Computed values

transition-state theory on optB88-vdW//r2SCAN+rVV10 gives HfCl4 adsorbed on a full inhibitor layer of butyl(dimethylamino)dimethylsilane (bound by SiMe2(nBu)(NMe2) → SiC8H20N* + ½ H2; 2.0 per nm²), less one molecule per cell, on clean W(110) (1.48 nm² of surface per supercell) (remark: not checked against measurements; it binds more strongly between the inhibitors; with estimated vibrations) an Arrhenius activation energy for molecular desorption (250 °C) of 0.60 eV, a log10 k$_{des}$ (k$_{des}$ in s⁻¹) for desorption of the intact molecule at 150 °C of 9.3, a log10 k$_{des}$ (k$_{des}$ in s⁻¹) for desorption of the intact molecule at 250 °C of 10.7 and a log10 k$_{des}$ (k$_{des}$ in s⁻¹) for desorption of the intact molecule at 350 °C of 11.6. RPBE//r2SCAN+rVV10 predicts that the etch step *ZnF2 + *O + HF(g) + H2O(g) → *ZnF2-F + *O-H + H2O(g) (HF splitting its H-F bond over ZnF2 and O, with H2O as the proton's relay) on fluorinated wurtzite ZnO(0001), with 5.6 bridging F per nm² (periodic surface cell, 1.08 nm² in area) (remark: not checked against measurements; the polar slab has an unscreened field) has a co-adsorption energy of both molecules before reaction (negative if bound) of -1.14 eV and a reaction energy ΔE = E(separated products) − E(separated reactants), best site found of -0.24 eV. harmonic transition-state theory on RPBE//rev-vdW-DF2 predicts that the Langmuir–Hinshelwood step MoCl$_{2}$* + H* → MoCl* + HCl* on the Si-terminated (10-11) plane of hexagonal-phase MoSi$_{2}$ (remark: the saddle is only one stage's, and another may be higher; the path may not begin at the reactant's pose; DFT didn't follow the whole path) has a log10 of the site-normalized backward rate constant in s⁻¹ at unit coverages, 300 °C of 9.0. r2SCAN+rVV10 predicts that a Cl atom (in ClMoO2; bonded to Mo, and to Y of the surface) of reacted MoO2Cl2 (split into ClMoO2 (on O and Y) and Cl (on Y)) on clean Y$_{2}$O$_{3}$(111) (bixbyite, space group Ia-3) (coverage 0.52 × 10¹⁴ cm⁻²) (remark: other products may be lower) has a d_Cl-Mo of 2.45 Å, an interatomic distance of the Cl-Y bond (adsorbate to substrate) of 2.88 Å and a height relative to the topmost heavy atom of the surface before adsorption of 2.0 Å. B2GP-PLYP-D3(BJ)//ωB97X-D3(BJ) gives the gas-phase ion-pair formation e⁻ + InMe3(SMe2) → InMe2(SMe2)⁺ + CH3⁻ + e⁻ (remark: not checked against measurements) a thermochemical reaction threshold ΔE(0 K) of 7.78 eV. LDA predicts that Zr-doped SrTiO$_{3}$ perovskite (1 Zr replacing Ti per 4 f.u.) (P4 film in (001) orientation, epitaxial strain η = -3%, pseudocubic axes chosen so that a ≤ b, one domain, lattice vectors held fixed, T = 0 K) (remark: the same calculation in r2SCAN+rVV10 missed its lab check; for one orientation of the dopants; the cell is polar, so this may be a frozen ferroelectric's response; omits the quantum motion that keeps real SrTiO3 non-polar) has an average static dielectric constant of 53.9, a static ε$_{r}$ perpendicular to the film surface of 40.1, a static dielectric constant along a of 60.8, a static relative permittivity along the b axis of 60.8 and a static permittivity ε$_{c}$ of 40.1. HSE06 predicts that F on O's site in amorphous In-Ga-Zn oxide (In:Ga:Zn = 1:1:2) (at an O site originally bonded to Zn at 1.92 Å, Zn at 1.95 Å, In at 2.11 Å, Fermi level at the conduction band minimum, against ½F2 and ½O2) (remark: a learned potential made the glass; not checked against measurements; one site in one model) has an E^f (q = +1) of -1.00 eV. r²SCAN predicts that an interstitial O2 molecule in amorphous Ga-Zn oxide (Ga:Zn = 2:1) (at a site beside a void where it rests at charge 0 as a triplet O2 molecule, with O bonded to no metal, and O bonded to no metal) (remark: a learned potential made the glass; not checked against measurements, and a related check on crystals missed; one site in one model) has a (0/2-) defect level below the bottom of the conduction band of 0.41 eV, a (0/-) defect level below the bottom of the conduction band of 0.29 eV and a (-/2-) defect level below the bottom of the conduction band of 0.53 eV. r2SCAN+rVV10//rev-vdW-DF2 gives loss of one I atom from adsorbed SiBrI to the surface, forming SiBr* and I*, on Si-terminated NbSi$_{2}$(10-12) (remark: not checked against measurements) an energy change of the surface reaction, each species adsorbed on its own of -1.12 eV. LAK on r2SCAN geometries gives an O atom (neighbours Zn at 1.93 Å (which has 4 O), Zn at 1.99 Å (4 O), Zn at 2.06 Å (4 O), In at 2.15 Å (6 O); 2.69 Å from the defect) at interstitial H (charge -1; as H on metal; nearest metals Zn at 1.7 Å, Zn at 1.8 Å, In at 2.8 Å, Zn at 2.9 Å and Zn at 3.1 Å) in amorphous In-Zn oxide (In:Zn = 1:1) (remark: such values missed their lab check; a learned potential made the glass; usually not the lowest form at this charge) a NQCC C_Q for ¹⁷O of -2.70 MHz and a η (EFG) of 0.52. r²SCAN predicts that Al substituting for Ti at the coincidence interface of C54 TiSi2(001) with Si-terminated 3C-SiC(111) (a single solute atom per 0.59 nm², 3:7 in-plane cell ratio, misoriented by 10.7°, SiC strained 1.6%/1%, shortest axis taken as a and longest as c) (remark: this method missed its lab check; an idealized interface, with no sites tried inside the SiC; includes a transfer of charge that parted faces wouldn't have) has a Rice-Wang strengthening energy per solute atom (positive = strengthening, negative = embrittling), solute remaining on the SiC surface of -0.58 eV and a segregation-induced change in W$_{sep}$ per unit area (solute staying on the SiC fracture surface) of -0.16 J/m². r2SCAN+rVV10 gives a freestanding (011)-oriented HfO$_{2}$ thin film 8 cation layers thick, cut from the ferroelectric orthorhombic Pca2_1 phase (polar axis: c, adsorbed HCl: 3 per face, cell area: 37 Å²) (remark: not checked against measurements; it may have no barrier to the lower form; only metastable) a mean distance from OH to its 3 neighboring cations at the surface with negative polarization charge of 2.28 Å, a mean Bader charge of μ_3-OH on the face at the negative end of the polarization of -0.69 e, an avg. H$_{2}$O–cation bond length (H$_{2}$O bound to 1 cation, negative polar face) of 2.23 Å and an avg. Bader partial charge of H$_{2}$O (bound to 1 cation, negative polar surface) of 0.03 e. ωB97X-D3(BJ) predicts that the transition state of the gas-phase silylation WO2Cl2 + Si2H6 → WO2(SiH3)Cl + SiH3Cl (singlet path) has an imag. freq. (abs. value) of 269 cm-1 and a Hirshfeld charge of the first reactant fragment of -0.29 e. r2SCAN-D4//ωB97X-D3(BJ) predicts that the gas-phase dissociation Zr(vinyl)4 → Zr(vinyl)3 + C2H3 (remark: not checked against measurements) has a bond strength (BDE, 0 K) of 3.01 eV. optB88-vdW//r2SCAN+rVV10 gives the reaction HfCl4 → HfCl3* + Cl* at a full inhibitor layer of (dimethylamino)trimethylsilane (bound by SiMe3(NMe2) + H* → SiC3H9* + C2H7N; 2.5 per nm²), less one molecule per cell, on disordered RuO$_{2}$/Ru(0001) with 3.8 OH nm⁻², a stand-in for ruthenium's native oxide (1.57 nm² of surface per supercell) (remark: not checked against measurements; its electronic state is in doubt; one patch of a glass that a learned potential made) a transition-state energy relative to the separated reactants of -0.89 eV, an activation barrier from the adsorbed state of 1.49 eV, a ΔE‡ shift of the TS level by the inhibitor (inhibited − uninhibited, best site on each) of 0.97 eV and a ΔE, separated reactants → adsorbed products of -1.89 eV. r2SCAN+rVV10 predicts that the band of the Si-H stretch of SiH bonded to three C (4 modes per cell) at the reacting site before the step Si-H* + SiMe3(NMe2) → Si-SiMe3* + HNMe2 on 4H-SiC(0001) with each surface Si atom singly terminated by hydrogen (computational cell 1.0 nm² in area) has a harmonic band position averaged over modes with intensities as weights of 2186 cm-1, an anharmonic wavenumber estimated from a Morse potential of 2110 cm-1 and a ν̃_harm with H replaced by ²H of 1573 cm-1. ωB97X-D3(BJ) gives gaseous Ti(CH2SiMe3)Cl3⁻ (doublet, anion of: trichloro(trimethylsilylmethyl)titanium) a zero-point vibrational energy of 3.826 eV. rev-vdW-DF2 gives loss of one H atom from adsorbed CH$_{3}$OH to the surface, forming CH$_{3}$O* and H*, on Al-terminated Al$_{3}$Ta(110) (remark: this method missed its lab check) an energy barrier for the surface reaction from the adsorbed initial state of 0.48 eV and an E$_{a}$,app (from the gas-phase reactant) of -0.26 eV. r2SCAN+rVV10 gives one H2O molecule in HfSiO$_{4}$ glass (energetically preferred site in one glass model, centered 2.44 Å from the nearest atom of the unperturbed network, closest approach H–O at 1.57 Å, guest at rest) (remark: a learned potential made the glass; bonds of the glass change; for the intact gas, which may also react with the glass) a highest harmonic frequency from the guest-only partial Hessian of 3330 cm-1, a 2nd highest harmonic vibrational wavenumber of the guest in the rigid glass of 2500 cm-1, a 3rd highest harmonic frequency of the guest (host atoms fixed) of 1480 cm-1, a 4th highest harmonic frequency from the guest-only partial Hessian of 1110 cm-1, a 5th highest harmonic frequency from the guest-only partial Hessian of 830 cm-1 and a 6th highest harmonic frequency from the guest-only partial Hessian of 700 cm-1. r2SCAN+rVV10 gives MoCl$_{5}$ on the bare CoSi$_{2}$(111) surface, terminated by a complete Si-Co-Si trilayer (0.91 intact molecules per nm²) (remark: at best metastable, as a reacted form is lower in r2SCAN+rVV10) a net QTAIM charge of the adsorbate of -1.56 e, a change in surface work function due to the adsorbate of 0.36 eV and an unsigned net spin moment of the adsorbate by Hirshfeld population analysis of 2.53 Bohr magnetons. harmonic transition-state theory on optB88-vdW//rev-vdW-DF2 gives the reaction Rh(acac)(cod)* → Rh(acac)* + cod* on Rh(111) precovered with 10.2 Si per nm² (1.57 nm² cell, acac: acetylacetonate, cod: 1,5-cyclooctadiene) (remark: the same calculation in rev-vdW-DF2 missed its lab check on clean surfaces' barriers; the barrier may be far too high, as the path may not begin at the reactant's lowest pose; the surface itself rearranges; only an estimate, as no saddle converged; may be too fast, as any rise to the separated fragments isn't counted) a log10 of the reaction probability per incident gas molecule at 300 °C of 0.0. r²SCAN gives an oxygen interstitial defect (O$_{i}$) in iridium (Ir) (space group No. 225) (p(H$_{2}$O) = p(H$_{2}$) = 1 bar, assuming no compound formation) (remark: this method missed its lab check on heats of solution) a log10 of the oxygen solubility (atoms per host atom) at 100 °C of -63.8, a log10 of the oxygen solubility (atoms per host atom) at 400 °C of -36.3 and a log10 of the oxygen solubility (atoms per host atom) at 800 °C of -23.5. r²SCAN predicts that Y-doped wurtzite Al$_{0.67}$Sc$_{0.33}$N with Y on 8.33% of cation sites (film orientation (0001), +3% biaxial strain, single quasi-random Al$_{28}$Sc$_{16}$Y$_{4}$N$_{48}$ supercell, mono-domain) (remark: not checked against measurements; functionals disagree widely) has a piezoelectric stress coefficient e$_{33}$ of 3.62 C/m². r2SCAN+rVV10 gives Al$_{0.67}$Sc$_{0.33}$N (wurtzite), Ca content 2.08% and Hf content 2.08% of cation sites (stress-free, single Al$_{30}$Sc$_{16}$HfCaN$_{48}$ special quasirandom structure, lowest-barrier path found without constraints for polarization reversal in 48 formula units) (remark: not checked against measurements; its saddle is one of uniform reversal) a ferroelectric switching barrier of 69.0 meV per formula unit.